First-principles data

At the r2SCAN's bands fitted to HSE06's (with spin-orbit coupling) level, CaSb2Te4 (space group R-3m) shows an electronic band gap used (HSE06 hybrid functional, spin-orbit effects included) of 0.53 eV.
According to r2SCAN's bands fitted to HSE06's (with spin-orbit coupling), Ag2MgSiTe4 (space group I-42m) has an electronic band gap used (HSE06 hybrid functional, spin-orbit effects included) of 1.21 eV.
At the r2SCAN's bands fitted to HSE06's (with spin-orbit coupling) level, MgZn2Te3 (space group Imm2) shows an electronic band gap used (HSE06 hybrid functional, spin-orbit effects included) of 2.27 eV.
According to r2SCAN's bands fitted to HSE06's (with spin-orbit coupling), kyawthuite (BiSbO4) has an electronic band gap used (HSE06 hybrid functional, spin-orbit effects included) of 4.06 eV.
At the r2SCAN's bands fitted to HSE06's (with spin-orbit coupling) level, Ca2AsBr (space group R-3m) shows an electronic band gap used (HSE06 hybrid functional, spin-orbit effects included) of 2.04 eV.
At the r2SCAN's bands fitted to HSE06's (with spin-orbit coupling) level, Sc2TeS2 (space group Immm) shows an electronic band gap used (HSE06 hybrid functional, spin-orbit effects included) of 1.28 eV.
At the r2SCAN's bands fitted to HSE06's (with spin-orbit coupling) level, ordered Ge0.5Si0.5O2 (space group I-4) shows an electronic band gap used (HSE06 hybrid functional, spin-orbit effects included) of 6.74 eV.
According to r2SCAN's bands fitted to HSE06's (with spin-orbit coupling), CdBe2Se3 (space group Cmc21) (temperature: 600, bands: hse06, carriers: holes, doping: 19) has an electronic band gap used (HSE06 hybrid functional, spin-orbit effects included) of 3.30 eV.